Calculated properties

Compound; Case; Functional; Remark; Result
dissociation of adsorbed AlHCl into AlCl* and H* on Al-terminated Al3Ta(110); -; optB88-vdW//rev-vdW-DF2; the same calculation in rev-vdW-DF2 missed its lab check; activation energy from the adsorbed reactant 0.62 eV
the reaction C2H5* → CH3* + CH2* on Ru(0001); -; RPBE//rev-vdW-DF2; -; activation energy from the adsorbed reactant 1.09 eV
Ir(cyclo-CCH2CH2CHCHCH2CH2CH)* → Ir* + cyclo-CCH2CH2CHCHCH2CH2CH* on Ir(111); -; optB88-vdW//rev-vdW-DF2; "the same calculation in rev-vdW-DF2 missed its lab check; the barrier may be too low, as DFT didn't follow the whole path; a much lower path may exist; DFT didn't follow the whole path"; activation energy from the adsorbed reactant 1.72 eV
the reaction PH2* → PH* + H* on Ru/Si-terminated CsCl-type RuSi(110); -; RPBE//rev-vdW-DF2; -; activation energy from the adsorbed reactant 0.81 eV
decomposition CHNH2* → CNH2* + H* over Si-terminated PtSi(011), indexed with b < a < c; -; rev-vdW-DF2; this method missed its lab check; activation energy from the adsorbed reactant 1.65 eV
the reaction Al(Me-amd)Cl2* → AlCl2* + Me-amd* on Al/Ir-terminated IrAl(110); Me-amd: N,N'-dimethylacetamidinate; rev-vdW-DF2; this method missed its lab check; "activation energy from the adsorbed reactant 0.16 eV; saddle-point energy with respect to the gaseous reactant -1.96 eV"
dissociation step cyclo[CH(O)CHCHCHCHCH]_ads → C6H6_ads + O_ads on the Rh(211) slab; -; r2SCAN+rVV10//rev-vdW-DF2; "the same calculation in rev-vdW-DF2 missed its lab check; the slab's lower magnetic state isn't used"; activation energy from the adsorbed reactant 0.65 eV
surface decomposition of MoOCl2* to MoOCl* + Cl* on the Si termination of tetragonal-phase MoSi2(112); -; r2SCAN+rVV10//rev-vdW-DF2; the same calculation in rev-vdW-DF2 missed its lab check; activation energy from the adsorbed reactant 0.14 eV
elementary step Mo(NH)Cl4* → MoNCl4* + H* on β-Mo2N(001) (Mo/N termination); -; optB88-vdW//rev-vdW-DF2; "the same calculation in rev-vdW-DF2 missed its lab check; only an estimate, as no saddle converged; further bonds break past the saddle"; activation energy from the adsorbed reactant 1.65 eV
surface dissociation step CH3CHCH2N(CH3)CH3* + * → CH3CCH2N(CH3)CH3* + H* on Ni/Si-terminated NiSi(111); -; optB88-vdW//rev-vdW-DF2; the same calculation in rev-vdW-DF2 missed its lab check; activation energy from the adsorbed reactant 1.33 eV
loss of one H atom from adsorbed NH3 to the Mo(110) surface, leaving NH2* and H*, at a CO precoverage of 7.1 per nm²; periodic surface cell of 1.12 square nanometres; rev-vdW-DF2; "this method missed its lab check on clean surfaces' barriers; the layer rearranges into a higher form than its reference, and a lower one may exist"; "activation energy from the adsorbed reactant 1.06 eV; reverse reaction barrier with respect to separately adsorbed products 1.40 eV; ΔETS relative to the clean surface (gas-phase reference for both) -0.02 eV"
decomposition CH2NH2* → CH2NH* + H* over Si-terminated IrSi(011), indexed with b < a < c; -; rev-vdW-DF2; this method missed its lab check; activation energy from the adsorbed reactant 0.94 eV
splitting of surface-bound SiH2N(C(CH3)(NCH(CH3)2))(CH(CH3)2) into surface-bound SiH2 and N,N'-diisopropylacetamidinate fragments on the Si-terminated (111) face of NiSi2; iPr-amd: N,N'-diisopropylacetamidinate; optB88-vdW//rev-vdW-DF2; the same calculation in rev-vdW-DF2 missed its lab check; activation energy from the adsorbed reactant 0.75 eV
the reaction SiBrI3* → SiI3* + Br* on Si-terminated tetragonal WSi2(112); -; rev-vdW-DF2; "this method missed its lab check; an adsorbate has partly split; the barrier may be far too high, as the path may not begin at the reactant's lowest pose; the saddle is mainly another motion than the bond's breaking; further bonds break past the saddle"; activation energy from the adsorbed reactant 0.92 eV
Ti(CH3)Br3* decomposition to TiBr3* + CH3* on an Al-terminated γ-TiAl(110) slab; -; RPBE//rev-vdW-DF2; -; activation energy from the adsorbed reactant 0.58 eV
the reaction AlBrCl* → AlBr* + Cl* on Al-terminated Al3Ti(110); -; rev-vdW-DF2; this method missed its lab check; activation energy from the adsorbed reactant 0.39 eV
reaction hfac* → CF2C(O)CHC(CF3)O* + F* on Al-terminated θ-CuAl2(001); hfac: hexafluoroacetylacetonate; RPBE//rev-vdW-DF2; the surface itself rearranges; activation energy from the adsorbed reactant 0.38 eV
the reaction CH3NH2* → CH2NH2* + H* on Al/Rh-terminated RhAl(110); -; r2SCAN+rVV10//rev-vdW-DF2; the same calculation in rev-vdW-DF2 missed its lab check; "activation energy from the adsorbed reactant 0.90 eV; saddle-point energy with respect to the gaseous reactant -0.25 eV"
the reaction CH2NH2* → CHNH2* + H* on Hf/N-terminated HfN(100); -; optB88-vdW//rev-vdW-DF2; "the same calculation in rev-vdW-DF2 missed its lab check; the program warned about an electronic state"; activation energy from the adsorbed reactant 1.55 eV
surface dissociation step CH3C(CH2)NCCH* + * → CH3C(CH)NCCH* + H* on Co/Si-terminated CoSi(100); -; r2SCAN+rVV10//rev-vdW-DF2; "the same calculation in rev-vdW-DF2 missed its lab check; the slab's lower magnetic state isn't used"; activation energy from the adsorbed reactant 0.62 eV
reaction Al(MeCp)I2* → AlI2* + (MeCp)* on Al/Sc-terminated Al3Sc(111); -; r2SCAN+rVV10//rev-vdW-DF2; the same calculation in rev-vdW-DF2 missed its lab check; "activation energy from the adsorbed reactant 0.16 eV; saddle-point energy with respect to the gaseous reactant -2.24 eV"
breakup of surface-bound N2 into 2 adsorbed N on TaSi2(10-12) terminated by Si; -; RPBE//rev-vdW-DF2; -; "activation energy from the adsorbed reactant 1.34 eV; saddle-point energy with respect to the gaseous reactant 1.35 eV"
surface reaction [W(CH3C(CH2)(CH3)N)((CH3)3CN)]_ad → [W((CH3)3CN)]_ad + [CH3C(CH2)(CH3)N]_ad on the (110) facet of W; -; r2SCAN+rVV10//rev-vdW-DF2; "the same calculation in rev-vdW-DF2 missed its lab check; a ligand is bound by another atom than usual"; activation energy from the adsorbed reactant 1.01 eV
the reaction CH3CH2C* → CH3CHC* + H* on Si-terminated C49-TiSi2(021) (axes a < c < b); -; optB88-vdW//rev-vdW-DF2; the same calculation in rev-vdW-DF2 missed its lab check; activation energy from the adsorbed reactant 1.09 eV
ring-opening step cyclo[CCHCHCHCH]* → CHCHCHCCH* on the Al-terminated RuAl(100) surface; -; optB88-vdW//rev-vdW-DF2; the same calculation in rev-vdW-DF2 missed its lab check; activation energy from the adsorbed reactant 1.80 eV
CH3N* -> CH3* + N* on δ-Ni2Si(100) with Ni termination, in the b < a < c setting; -; RPBE//rev-vdW-DF2; -; activation energy from the adsorbed reactant 1.59 eV
dissociation of adsorbed CNH into CN* and H* on Si-terminated NbSi2(10-12); -; optB88-vdW//rev-vdW-DF2; "the same calculation in rev-vdW-DF2 missed its lab check; the surface itself rearranges"; activation energy from the adsorbed reactant 1.37 eV
reaction Al(EtCp)(CH3)* → Al(EtCp)* + CH3* on Al/Co-terminated CoAl(110); -; rev-vdW-DF2; "this method missed its lab check; a much lower path may exist"; activation energy from the adsorbed reactant 1.43 eV
CH3C(O)NC* dissociation into CH3* and CNCO* on Co(0001); -; optB88-vdW//rev-vdW-DF2; the same calculation in rev-vdW-DF2 missed its lab check; activation energy from the adsorbed reactant 1.96 eV
the reaction Ta(HBr)NBr3* → TaNBr3* + HBr* on N-terminated ε-TaN(10-11); -; rev-vdW-DF2; "this method missed its lab check; the saddle has no imaginary mode on a rigid slab"; activation energy from the adsorbed reactant 0.56 eV
reaction Mo(cyclo[CCHCHCHCH])(Cp)* → Mo(Cp)* + cyclo[CCHCHCHCH]* on Si-terminated Mo3Si(110); -; rev-vdW-DF2; this method missed its lab check; activation energy from the adsorbed reactant 0.96 eV
NO* -> N* + O* on N/Ti-terminated TiN (100); -; rev-vdW-DF2; this method missed its lab check; activation energy from the adsorbed reactant 0.88 eV